{"formula": "Au1 Pd1 Sb2 Sn6", "sg": "#5", "xc": "PET-MAD-S 1.6 (machine-learned potential)", "remark": "without LO-TO splitting", "top zone-centre optical mode [cm-1]": 148}